| Compound | Space group | System | Method | Remark | Result |
|---|---|---|---|---|---|
| palladium at the (11-21)[1-100] symmetric tilt grain boundary in hcp ruthenium | - | area per solute atom of 0.84 nm² | PBEsol | only its sign in r2SCAN was checked against measurements | Rice-Wang change in cleavage work per impurity atom (negative when embrittling), impurity left in place on cleavage -1.13 eV |
| an N vacancy with added H near the interface of Si2N2O on Si(001) | - | 0.2 Å into the Si from interface 1 | HSE06 | one site in one model; the defect moves or rebonds away from this site; includes a wider rearrangement of the stack; not checked against measurements | energy gained by binding H, relative to interstitial H 4.5 Å into a-Si2N2O, for EF at the Si valence-band edge -1.16 eV; H binding energy, EF at the center of the Si band gap, reference interstitial H 4.5 Å into amorphous Si2N2O, positive when bound -0.04 eV; binding energy of H relative to an interstitial H 4.5 Å into the amorphous Si2N2O, EF at the conduction-band minimum of Si (positive = bound) 0.25 eV |
| short-circuited Re(0001)/Pca2_1-HfO2(001)/Re(0001) heterostructure | - | 8-cation-layer monodomain film, sharp interfaces, hcp Re electrodes strained to the film lattice, P referenced to cubic fluorite | RPBE on r2SCAN+rVV10 geometries | the same calculation in r2SCAN+rVV10 missed its lab check; the electrode is strained by up to 5.3%; includes any change in the interface's bonding | ferroelectric modulation of the electron barrier height (polarisation away from minus towards the electrode) -1.28 eV |
| SiO2 (amorphous, surface OH: 4.1 nm⁻²) | - | band of the symmetric Si-C stretch of CH3 bonded to Si (mixed with the motion of the slab's own bonds; one mode per cell) at the reacting site after the step O-H* + SiMe3(OEt) → O-SiMe2(OEt)* + CH4, 1.5 nm² surface cell | rev-vdW-DF2 | such values missed their lab check in r2SCAN+rVV10; one small patch, and a learned potential made the glass; the product may have lower forms; less sure, as it couples to atoms that were held | wave number (harmonic) 712 1/cm |
| gas-phase dissociation MgCp(NEt2)⁻ → MgCp⁻ + NEt2 | - | - | ωB97M-V//ωB97X-D3(BJ) | not checked against measurements; the ion is at best metastable | 0 K dissociation energy 1.83 eV |
| β-Si3N4(0001) surface with 6.0 NH2 and 6.0 NH groups per nm² | - | Si atom (in H8NSi3; bonded to 3 H and N; one of 2 alike) of the adsorbed product of the step N-H* + SiH3(NSi2H6) → N-SiH2(NSi2H6)* + H2, surface concentration Γ = 0.67 nm⁻² | r2SCAN ΔSCF on r2SCAN+rVV10 geometries | its lab check passed, but had no case like this; the product may have lower forms | Si 2p3/2 BE (vs. E_vac of the adsorbate-free surface, one-point calibration to experiment) 105.69 eV; XPS chemical shift of Si 2p3/2 from the substrate component 1.02 eV; Si 2p3/2 initial-state shift vs. the substrate line 0.33 eV; relaxation contribution to the Si 2p3/2 chemical shift with respect to the substrate peak 0.69 eV |
| bare Ge(100), with buckled dimers (p(2×2)) | - | Si atom (in Cl2Si; bonded to 2 Cl, and to 2 Ge of the surface) of the adsorbed product of the step SiCl3* → SiCl2* + Cl* (earlier: Si2Cl6 dissociates at its bond to SiCl3; SiCl3 = trichlorosilyl), coverage 0.78 per nm² | PBEsol ΔSCF on r2SCAN+rVV10 geometries | its lab check passed, but had no case like this; the product may have lower forms | Si 2p3/2 BE (vs. E_vac of the adsorbate-free surface, one-point calibration to experiment) 105.81 eV |
| gaseous ScCl2 | - | name: scandium dichloride | binary-encounter-Bethe (BEB) theory on G0W0 levels//ωB97X-D3(BJ) | not checked against measurements | k_ion (Maxwellian electrons, kBT = 2 eV) 4.5e-16 m³/s; k_ion (Maxwellian electrons, kBT = 3 eV) 3.3e-15 m³/s; k_ion (Maxwellian electrons, kBT = 5 eV) 1.9e-14 m³/s; k_ion (Maxwellian electrons, kBT = 10 eV) 9.1e-14 m³/s |
| Ga-substituted polar orthorhombic ZrO2 with Ga on 12.5% of cation sites and 3.12% of the O sites vacant to compensate it | - | Zr28Ga4O62 SQS (one configuration), (111) film, in-plane strain 0% biaxial, single domain, long axis labelled 1, polarization axis labelled 3 with its sense taken from the fluorite parent | r2SCAN+rVV10 | not checked against measurements; the polar phase is strongly distorted | second-order elastic constant C44 64 GPa; second-order elastic constant C55 51 GPa; second-order elastic constant C66 65 GPa |
| theta-Al2O3 | C2/m, No. 12 | N-vacancy pair (N_O–V_Al), charge +1, spin 1/2, on the Al site with 4 O at a mean 1.77 Å and the O site with 3 Al at a mean 1.83 Å, about C1 symmetry, nucleus: O with 4 Al at 1.87 to 2.00 Å, 2.34 Å from the atom with the most spin | PBEsol on HSE06 geometries | - | isotropic ¹⁷O hyperfine constant A_iso -11.8 MHz; ¹⁷O dipolar hyperfine coupling T (A∥ = a_iso + 2T) -5.68 MHz; ¹⁷O quadrupole coupling constant 2.16 MHz; Voronoi atomic spin population ρ 0.032 electrons |
| protolysis reaction HfCl4(g) + CH3C(O)OH(g) → Hf(CH3C(O)O)Cl3(g) + HCl(g) | - | - | ωB97X-D3(BJ) | - | ΔS_rxn at 298 K and 1 bar -6.6 J/(mol K); ZPE correction to ΔH_rxn -12.7 kJ mol⁻¹ |
| hydrogenated a-Si containing 10 atomic percent hydrogen (represented by H12Si108) | - | reaction Si-Si + CH3OH → Si-OCH3 + H-Si of one molecule with one Si-Si bond, at one 2.43 Å bond picked for a low product, with the attacked Si bonded to 4 Si, and the leaving Si to 4 Si at angles of 62°, 91° and 119° to the bond, with the molecule beside it, before it reacts | r2SCAN+rVV10 | a learned potential made the glass | attacked-Si Bader charge -0.16 e; q_Bader(leaving Si) -0.07 e; net Bader charge on the reacting molecule's O -1.24 e; atoms-in-molecules (AIM) net charge of the transferred hydrogen 0.56 e |
| 4H-SiC(0001):H (1 H per top Si) | - | etch step (*C)3Si• + F2(g) → (*C)3SiF + F(g) (the dangling bond taking F from F2), cell area 0.98 nm² | r2SCAN+rVV10 | on the hexagonally stacked one of this polytype's two terraces; other bonds change too | ΔZPE of reaction (isolated reactants to isolated products) 0.02 eV |
| gaseous HfF2(NMe2)2 | - | name: bis(dimethylamido)difluorohafnium | binary-encounter-Bethe (BEB) theory on G0W0 levels//ωB97X-D3(BJ) | not checked against measurements | total ionisation cross section σ_ion for 70 eV electrons 23.0 Å²; total ionisation cross section σ_ion for 100 eV electrons 22.8 Å²; total ionisation cross section σ_ion for 200 eV electrons 18.8 Å²; total ionisation cross section σ_ion for 500 eV electrons 11.3 Å²; total ionisation cross section σ_ion for 1000 eV electrons 6.95 Å² |
| HBr adsorbed on bare amorphous HfO2 | - | coverage 0.84 per nm², intact | r2SCAN+rVV10 | not checked against measurements; one small patch, and a learned potential made the glass; at best metastable, as a reacted form is lower in r2SCAN+rVV10 | ΔE_ads (negative means binding) -0.61 eV |
| bare rutile SnO2(110) | - | ordered monolayer of the phosphonic acid C10H6F17O3P (R-PO(OH)2 → RPO3H* + H*, R = 1H,1H,2H,2H-perfluorodecyl, H* on a surface anion), 1.86 molecules per nm², 2 per cell | BEEF-vdW on rev-vdW-DF2 geometries | this kind of calculation missed its lab check; sensitive to the slab's thickness; such changes were mostly too negative; protons moved, so the layer isn't quite the equation's product | change in work function after coating, taken as the vacuum-level step with band bending neglected 0.04 eV |
| beta-Ga2O3 | C2/m | Au on Ga's site, on the Ga site with 6 O neighbours at a mean 2.00 Å, net spin 1 μB at charge +1 and 0 μB at charge 0 | DD-r2SCAN | from an extrapolated curve; such barriers missed their lab check, and real ones can be far lower | classical barrier for electron capture at charge state +1 (configuration-coordinate diagram) 0.54 eV |
| NH2NH* on N(CH3)2-precovered Mo(110), 2.7 N(CH3)2 nm⁻² | - | supercell area of 1.12 nm² | RPBE//rev-vdW-DF2 | the same calculation in rev-vdW-DF2 missed its lab check on clean surfaces | E_f (vs. NH3(g), H2(g)) 0.86 eV; change in E_ads with respect to the pristine surface (positive = less strongly bound) 0.30 eV |
| reaction Rh(EtCp)(cod)* → Rh(cyclo[CH2CH2CHCHCH2CHCHCH])(EtCp)* + H* on Rh(211) | - | cod: 1,5-cyclooctadiene | RPBE//rev-vdW-DF2 | an adsorbate's ring lies on the surface, and has nearly left its metal; the reactant is unbound in this method, so this means little | intrinsic activation energy of the surface step, from the adsorbed reactant 0.51 eV |
| surface reaction Al(C2H5)3F_ads → Al(C2H5)3_ads + F_ads on RuAl(110), Al/Ru termination | - | - | harmonic transition-state theory on optB88-vdW//rev-vdW-DF2 | the same calculation in rev-vdW-DF2 missed its lab check on barriers | log10(k_rev/s⁻¹) at 300 °C, per site at unit coverages 11.2 |
| amorphous InGaZnO4 with 6.9 OH per nm² | - | surface O atom (bonded to H and Ga, and to Ti of the adsorbate; 1.2 Å below the adsorbate-free surface's top heavy atom) beside the adsorbed product of the step O-TiCl3* + H2O → O-TiCl2(OH)* + HCl (earlier: TiCl4 binds at O-H and loses Cl as HCl), coverage 0.86 per nm² | r2SCAN ΔSCF on r2SCAN+rVV10 geometries | its lab check passed, but had no case like this; one small patch, and a learned potential made the glass; the surface is metastable, as it has a lower form; the product may have lower forms | O 1s BE (vs. E_vac of the adsorbate-free surface, one-point calibration to experiment) 536.61 eV; XPS chemical shift of O 1s from the substrate component 2.07 eV; O 1s initial-state shift vs. the substrate line 0.98 eV; relaxation contribution to the O 1s chemical shift with respect to the substrate peak 1.09 eV |
| gaseous Ir(Me-amd)2 | - | name: bis(N,N'-dimethylacetamidinato)iridium | binary-encounter-Bethe (BEB) theory on G0W0 levels//ωB97X-D3(BJ) | not checked against measurements | maximum total electron ionization cross section σ_max 43.4 Å²; electron impact energy at maximum σ_ion 70 eV |
| cubic ordered Ga0.875Al0.125As | F-43m, No. 216 | Ir-on-Ga substitution, ordered compound, not a random alloy, Wyckoff site 4a, 4 × As at d_avg = 2.46 Å | HSE06 | - | lowest stable defect charge state -1 e |
| iridium interstitial in amorphous Na2Si2O5 | - | total charge 0, sample mean over the set of cells | r²SCAN | a learned potential made the glass | Bader charge of iridium (Ir) at the beginning of the diffusion hop -0.17 e; initial-state total magnetic moment for migration 1 μ_B; minimum Ir–neighbour separation at the beginning of the migration path 1.96 Å; initial-state strain energy of the glass matrix for migration 5.21 eV |
| amorphous In-Ga-Zn oxide (In:Ga:Zn = 2:1:2) | - | In atom (bonded to 4 O and 1 H; to 5 O without the defect; 1.89 Å from the defect) at an O vacancy holding two H (charge +2; as one H on metal and a hydroxyl; the missing O was bonded to 3 In and 1 Zn; nearest metals Zn at 1.9 Å, In at 2.1 Å, In at 2.2 Å, Ga at 3.7 Å and In at 3.8 Å) | r²SCAN | not checked against measurements; a learned potential made the glass; without the cell's charged background, about 0.2 eV higher per unit of positive charge; with the core hole its sign may differ | In 1s binding energy shift in the initial-state approximation, relative to the In mean in the pristine film 0.69 eV; initial-state ΔBE(In 1s) vs. the same atom without the defect 0.46 eV |
| w-AlN | - | Fe-on-Al substitution, charge q = +1, electron spin 2, symmetry ≈ C_3v | HSE06 | - | spin population summed over all Al atoms 0.12 electrons; spin population summed over all Fe atoms 3.70 electrons; spin population summed over all N atoms 0.18 electrons |
| HfZrO4 | Pc | W on Hf's site next to a vacancy of O, polar orthorhombic phase, Hf and Zr in alternate (001) planes, charge -1, spin 1/2, on the O site with 1 Hf and 2 Zr at a mean 2.11 Å, about C1 symmetry, nucleus: Hf with 7 O at 2.04 to 2.25 Å, 3.43 Å from the atom with the most spin | r2SCAN on HSE06 geometries | this charge is never the stable one; the ground state is unsure | Voronoi atomic spin population ρ 0.003 electrons |
| bare monoclinic ZrO2(-111) | - | ordered monolayer of the thiol C11H24OS (R-SH → RS* + H*, R = 11-hydroxyundecyl, H* on a surface anion), 4.51 molecules per nm², 2 per cell | r2SCAN+rVV10 on rev-vdW-DF2 geometries | this kind of calculation missed its lab check; such changes were mostly too negative; protons moved, so the layer isn't quite the equation's product | change in work function after coating, taken as the vacuum-level step with band bending neglected 0.09 eV |
| bare wurtzite ZnO(10-10) | - | band of the antisymmetric Zn-O stretch of O bonded to Mo and three Zn (the lower in wavenumber of 2 such; one mode per cell) at the reacting site after the step MoO2Cl2 → MoO2Cl* + Cl*, 1.3 nm² cell | rev-vdW-DF2 | not checked against measurements; the product may have lower forms; less sure, as it couples to atoms that were held | IIR per cell (E ⊥ surface) 0.0 km/mol |
| freestanding ZrO2 membrane with (001) faces and 6 cation layers, derived from the polar oIII polymorph (Pca2_1) | - | polar axis [001], 1×2 slab with 2 OH⁻ added to the positively poled face and 2 H⁺ to the negatively poled face, 1 Zr replaced by Mg and 1 O removed per 53 Å² cell, Mg in the outermost cation layer of the negatively poled face | LDA on r2SCAN+rVV10 geometries | not checked against measurements; sensitive to the arrangement of H | ΔE_vac(doped) − ΔE_vac(undoped) with ΔE_vac taken as positive minus negative polar face -1.02 eV |
| orthorhombic Mo2C | Pbcn, No. 60 | S_i migration, parallel to [001], the direction of highest diffusivity, in 1 bar H2S + 1 bar H2, treated as a dilute solid solution with no compound phases, at equilibrium S replaces one C and pushes it off its site | RPBE + harmonic transition-state theory on rescaled r2SCAN geometries and vibrations | not checked against measurements; the lowest interstitial has a host atom off its site, which may take a high barrier to reach; in the undisturbed crystal it would dissolve less, bind to vacancies more strongly and perhaps move faster; one saddle of the network is mostly a move of host atoms, with an assumed prefactor; reaching this path from the most stable site may cost more | log10 P (permeability in atoms/m/s, T = 100 °C) -42.9; log10 P (permeability in atoms/m/s, T = 400 °C) -15.2; log10 P (permeability in atoms/m/s, T = 800 °C) -2.2 |
| ferroelectric SrBi2Ta2O9 | - | interstitial Mn | r2SCAN with HSE06 band edges | a lower state may be missing | zero-phonon energy for electron capture at a centre of charge +4 2.05 eV; dFC (electron capture, initial charge state +4) 0.94 eV; avg. phonon energy (e⁻ capture at q = +4) 77 meV; classical barrier for nonradiative electron capture in the +4 charge state 0.33 eV; FWHM at room temperature of the luminescence from electron capture by a centre of charge +4 0.67 eV |